BaCd2SbP (P3m1) by r2SCAN+rVV10 -> barium electric field gradient (V_zz) -0.50 ×10²¹ V/m², electric field gradient asymmetry η at the barium nucleus 0.00, unsigned quadrupole coupling constant (QCC) of Ba 2.85 MHz, highest zero-field quadrupole resonance frequency of the Ba nuclei 1.43 MHz, antimony electric field gradient (V_zz) 2.17 ×10²¹ V/m², electric field gradient asymmetry η at the antimony nucleus 0.00
YRh2Zn4 (P42/mnm) by r2SCAN -> yttrium electric field gradient (V_zz) -5.65 ×10²¹ V/m², electric field gradient asymmetry η at the yttrium nucleus 0.46, rhodium electric field gradient (V_zz) 8.05 ×10²¹ V/m², electric field gradient asymmetry η at the rhodium nucleus 0.96, zinc electric field gradient (V_zz) 5.21 ×10²¹ V/m², electric field gradient asymmetry η at the zinc nucleus 0.48
CuSbTe (P213) by r2SCAN -> copper electric field gradient (V_zz) -0.53 ×10²¹ V/m², electric field gradient asymmetry η at the copper nucleus 0.00, unsigned quadrupole coupling constant (QCC) of Cu 2.82 MHz, highest zero-field quadrupole resonance frequency of the Cu nuclei 1.41 MHz, antimony electric field gradient (V_zz) 19.6 ×10²¹ V/m², electric field gradient asymmetry η at the antimony nucleus 0.00
LaAgAl2 (R-3m) by r2SCAN -> aluminum electric field gradient (V_zz) 1.27 ×10²¹ V/m², electric field gradient asymmetry η at the aluminum nucleus 0.06, unsigned quadrupole coupling constant (QCC) of Al 4.49 MHz, highest zero-field quadrupole resonance frequency of the Al nuclei 1.34 MHz
Hf3Ga (Cmcm) by r2SCAN -> gallium electric field gradient (V_zz) 9.32 ×10²¹ V/m², electric field gradient asymmetry η at the gallium nucleus 0.10, unsigned quadrupole coupling constant (QCC) of Ga 38.5 MHz, highest zero-field quadrupole resonance frequency of the Ga nuclei 19.3 MHz
C10H2Ag4O8 (P21/c) by r2SCAN+rVV10 -> hydrogen electric field gradient (V_zz) 2.70 ×10²¹ V/m², electric field gradient asymmetry η at the hydrogen nucleus 0.08, unsigned quadrupole coupling constant (QCC) of H 0.187 MHz, highest zero-field quadrupole resonance frequency of the H nuclei 0.144 MHz
BaIn2Sb (P4mm) by r2SCAN+rVV10 -> barium electric field gradient (V_zz) 1.19 ×10²¹ V/m², electric field gradient asymmetry η at the barium nucleus 0.00, unsigned quadrupole coupling constant (QCC) of Ba 6.77 MHz, highest zero-field quadrupole resonance frequency of the Ba nuclei 3.39 MHz, indium electric field gradient (V_zz) 5.33 ×10²¹ V/m², electric field gradient asymmetry η at the indium nucleus 0.01
C14H11ClN2OS (P-1) by r2SCAN+rVV10 -> oxygen electric field gradient (V_zz) -14.8 ×10²¹ V/m², electric field gradient asymmetry η at the oxygen nucleus 0.23, unsigned quadrupole coupling constant (QCC) of O 9.13 MHz, highest zero-field quadrupole resonance frequency of the O nuclei 2.71 MHz, sulfur electric field gradient (V_zz) 19.6 ×10²¹ V/m², electric field gradient asymmetry η at the sulfur nucleus 0.97
SmRhO3 (Pnma) by r2SCAN -> rhodium electric field gradient (V_zz) -3.67 ×10²¹ V/m², electric field gradient asymmetry η at the rhodium nucleus 0.66
Li4FeNbPo2O12 (P1) by r2SCAN -> iron electric field gradient (V_zz) 2.36 ×10²¹ V/m², electric field gradient asymmetry η at the iron nucleus 0.38, niobium electric field gradient (V_zz) -2.38 ×10²¹ V/m², electric field gradient asymmetry η at the niobium nucleus 0.58, unsigned quadrupole coupling constant (QCC) of Nb 18.4 MHz, highest zero-field quadrupole resonance frequency of the Nb nuclei 2.98 MHz
BaAu6Al (R-3m) by r2SCAN -> barium electric field gradient (V_zz) -5.45 ×10²¹ V/m², electric field gradient asymmetry η at the barium nucleus 0.00, unsigned quadrupole coupling constant (QCC) of Ba 31.1 MHz, highest zero-field quadrupole resonance frequency of the Ba nuclei 15.5 MHz, aluminum electric field gradient (V_zz) 5.20 ×10²¹ V/m², electric field gradient asymmetry η at the aluminum nucleus 0.00
MoFe14Ge (Cmmm) by r2SCAN -> molybdenum electric field gradient (V_zz) 6.98 ×10²¹ V/m², electric field gradient asymmetry η at the molybdenum nucleus 0.27, unsigned quadrupole coupling constant (QCC) of Mo 3.71 MHz, highest zero-field quadrupole resonance frequency of the Mo nuclei 1.10 MHz, germanium electric field gradient (V_zz) -2.99 ×10²¹ V/m², electric field gradient asymmetry η at the germanium nucleus 1